Q: What does HSE06 on r²SCAN geometries give for Mg-substituted GaN (P63mc, Ga-site dopant fraction 2.78%, dopant concentration 1.2×10²¹ cm⁻³) (neutral dopants in a periodic supercell, undoped r2SCAN lattice parameters, without SOC) (remark: not checked against measurements)?
A: The EV − EF (undoped host with the same number of holes in jellium) is 0.182 eV.

Task: estimate the TASK on r²SCAN geometries result for Zn-substituted GaN (P63mc, Ga-site dopant fraction 2.78%, dopant concentration 1.2×10²¹ cm⁻³) (neutral dopants in a periodic supercell, undoped r2SCAN lattice parameters, without SOC) (remark: not checked against measurements).
Answer: hole Fermi energy Ev − EF of the undoped host at equal hole density in the rigid-band approximation 0.164 eV and D(EF) for rigid bands of the pure host at matched hole density 1.2e+22 per eV per cm³

Task: estimate the r²SCAN on r²SCAN+rVV10 geometries result for 2H-stacked MoSe₂ (P63/mmc) in which niobium substitutes for 3.12% of the molybdenum atoms (impurity density 5.0×10²⁰ cm⁻³) (bulk layered material, ordered neutral dopants, lattice constants fixed at pristine r2SCAN+rVV10 values, SOC neglected) (remark: not checked against measurements).
Answer: hole Fermi energy Ev − EF of the undoped host at equal hole density in the rigid-band approximation 0.240 eV and D(EF) for rigid bands of the pure host at matched hole density 3.3e+21 per eV per cm³

Task: estimate the TASK on r²SCAN geometries result for InAs (F-43m) with C on 1.56% of the As sites (2.8×10²⁰ cm⁻³) (periodic array of neutral dopants, at the undoped r2SCAN+rVV10 lattice, no spin-orbit coupling) (remark: not checked against measurements).
Answer: hole Fermi energy Ev − EF of the undoped host at equal hole density in the rigid-band approximation 0.119 eV and D(EF) for rigid bands of the pure host at matched hole density 3.6e+21 per eV per cm³